atomic N adsorbed on Ge(110), with one H on each top Ge atom, coverage 0.74 per nm², reacted: NH2 (with H2 from the surface, on Ge) | r2SCAN+rVV10 (remark: not checked against measurements; other products may be lower) | energy of reactive adsorption from the gas phase, negative for exothermic adsorption -4.78 eV
Al(EtCp) adsorbed on Al/Ru-terminated RuAl(110) | r2SCAN+rVV10//rev-vdW-DF2 (remark: the same calculation in rev-vdW-DF2 missed its lab check on binding energies; the slab's lower magnetic state isn't used) | harmonic Gibbs free energy of adsorption at 10 Pa and 200 °C -2.36 eV | harmonic Gibbs free energy of adsorption at 10 Pa and 300 °C -2.08 eV | harmonic Gibbs free energy of adsorption at 10 Pa and 400 °C -1.80 eV
P on Si's site near the interface of SiO2 on Si3N4, 0.9 Å into the amorphous SiO2 from interface 2, at a site bonded to 1 N + 3 O | r2SCAN meta-GGA (remark: one site in one model; the same calculation in HSE06 missed its lab check) | Fermi level above the amorphous Si<sub>3</sub>N<sub>4</sub> VBM at which charge states +1 and -1 have equal formation energy 1.76 eV
lutetium-doped Hf<sub>0.5</sub>Zr<sub>0.5</sub>O<sub>2</sub>, antipolar orthorhombic phase (Pbca), 6.25% of cation sites doped, 1.56% of oxygen sites vacant as compensation, lattice-matched to the polar phase's (001) plane under +2% biaxial strain, own minimum-energy orientation, cation disorder from a single Hf<sub>15</sub>Zr<sub>15</sub>Lu<sub>2</sub>O<sub>63</sub> SQS | r2SCAN meta-GGA (remark: not checked against measurements) | film energy relative to the polar orthorhombic phase (Pca2_1) film -17.6 meV per formula unit
(110) facet of CuCl, reaction Cu* + Cl* + C2H6(g) → Cu vacancy + Cu(C2H5)(g) + HCl(g) at a top Cu atom (originally bonded to 3 Cl), 1.60 nm² supercell | HSE06-D3(BJ)//r2SCAN+rVV10 (remark: r2SCAN+rVV10 missed its lab check on which materials etch; the whole slab distorted, so it may not be the real surface) | ΔE<sub>rxn</sub> per atom removed (overall reaction) 4.51 eV
near-interfacial V_O in Si<sub>0.75</sub>Ge<sub>0.25</sub>(001)/SiO<sub>2</sub>/HfO<sub>2</sub> (Si<sub>0.75</sub>Ge<sub>0.25</sub> pseudomorphic to Si), 0.7 Å into the amorphous SiO2 from interface 1, the upper (001) face of Si0.75Ge0.25 against SiO2, total charge 0, reaction: Si-Si + HF → Si-F + H-Si | HSE06 + transition-state theory with a kT/h prefactor (remark: one path at one site in one model; not checked against measurements) | order of magnitude, log10(k/s⁻¹), of the forward rate with zero-point vibrational energy correction at 125 °C -0.7 | order of magnitude, log10(k/s⁻¹), of the forward rate with zero-point vibrational energy correction at 400 °C 5.1
cubic TiN (space group Fm-3m, cubic), vacancy-mediated Bi diffusion, occupying the Ti lattice site, associated with a missing Ti atom | r2SCAN meta-GGA (remark: not checked against measurements; activation energies built on it missed their lab check) | E<sub>m</sub> (3D) 3.60 eV | maximum saddle-point energy of the dopant-moving jumps, with the lowest dopant–vacancy pair as zero 2.28 eV
splitting of Si(OH)<sub>3</sub>–CH<sub>3</sub> (a cluster mimicking low-k organosilica) at the Si–C bond by HF<sub>2</sub>⁻ under aqueous conditions, no additional explicit waters, 1 M etchant, associative pathway | ωB97M-V/SMD//B3LYP-D4 (remark: this method missed its lab check; with so few waters the separated reactants lie too high, so the etchant seems too reactive) | ΔG(separated reactants → reactant complex) at 25 °C -5.4 kJ/mol | relative Gibbs energy of TS1 (Si-F formation, 25 °C, separated reactants taken as zero) 52.1 kJ/mol | free energy of the adduct intermediate relative to the isolated reactants at 25 °C 27.0 kJ/mol | Gibbs free energy change ΔG on going from the separated reactants to the second TS (Si–C scission and hydrogen transfer) at 25 °C 135.9 kJ/mol | ΔG of the product complex vs. separated reactants (25 °C) -114.3 kJ/mol
SnO<sub>2</sub> (amorphous), reaction Sn-O + H2O → Sn-OH + H-O of one molecule with one Sn-O bond, one representative bond, d(Sn–O) = 2.05 Å, forming ∠Sn–O–Sn = 102° and 130°, attacked Sn bound to 6 O, leaving O to 3 Sn | r2SCAN+rVV10 (remark: a learned potential made the glass; other bonds change too; the attacked bond doesn't fully break; includes a lasting rearrangement of the glass) | ΔZPE‡ relative to the separated gas molecule and glass host 0.07 eV | ZPE(products) − ZPE(free reactant molecule) − ZPE(empty glass) 0.14 eV
cubic BAs (space group F-43m, cubic), vanadium-on-B substitution | DD-RSH-CAM (remark: less sure for a partly filled d or f shell; this method missed its lab check) | (+/0) CTL above the VBM 0.30 eV | donor ionization energy (+/0) 1.50 eV | acceptor ionization energy (0/−) 0.91 eV | (0/−) CTL below the CBM 0.88 eV
amorphous indium gallium oxide with an atomic In:Ga ratio of 1:1, Ga atom (bonded to 4 O; 2.85 Å from the defect) at an O vacancy with one H 3.7 Å away (charge -1; as H on metal; the missing O was bonded to 1 In and 2 Ga; the metals nearest to the vacant site are In at 1.5 Å, In at 2.0 Å, In at 2.4 Å, In at 3.3 Å and Ga at 3.3 Å) | LAK on r2SCAN geometries (remark: such values missed their lab check; a learned potential made the glass; it may ionize in a larger cell; metals trap two of the electrons, and in HSE06 such forms are almost never as stable as charge +1) | NQCC C_Q for Ga-71 -24.9 MHz
Ni2Al3 (space group P-3m1), Pd on Al's site, the lowest of the inequivalent sites | r2SCAN meta-GGA (remark: not checked against measurements) | Pd impurity formation energy, referenced to bulk Pd and bulk Al 1.03 eV
rhombohedral BaTiO<sub>3</sub> (space group R3m, rhombohedral), N<sub>i</sub> center, chemical potentials referenced to the elemental phases | r2SCAN with HSE06 band edges (remark: a lower state may be missing; not checked against measurements) | ΔH<sub>f</sub> (E<sub>F</sub> = E<sub>VBM</sub> + E<sub>g</sub>/2) 4.61 eV | lowest-formation-energy charge state at midgap 0.00 e
GaP, Nb<sub>Ga</sub> center, ground-state structure at each charge state q | DD-r2SCAN (remark: not checked against measurements) | elastic dipole P at charge 0, with P<sub>ij</sub> = P δ<sub>ij</sub> (positive for expansion of the host) 4.5 eV
cubic TaN(100) (space group Fm-3m, cubic), 15.4 Å slab model cleaved along a stepped path, 3.11 Å by 6.22 Å cell, N atom 0.04 Å deeper than the atom nearest the vacuum on one side | r2SCAN meta-GGA (remark: in r2SCAN the structure is unstable, or nearly so, even before it's strained; may depend on the slab's thickness; r2SCAN probably overstates the clean faces' magnetism; the clean faces are a reconstruction, which may need heat to form; the slab has begun to turn into another phase) | Bader charge -1.77 e | shortest nitrogen-tantalum distance 2.213 angstrom
AlN(10-10) fully covered with Al-OH and N-H groups (one OH per top Al, one H per top N), Al atom (bonded to 3 Cl, and to O of the surface) of intact adsorbed AlCl3, adsorbed at a surface density of 1.08 × 10¹⁴ per cm² | HSE06 ΔSCF on r2SCAN+rVV10 geometries (remark: its lab check passed, but had no case like this; the surface is metastable, as it has a lower form; a bond of the surface opens) | Al 2p3/2 BE shift from the substrate signal 0.64 eV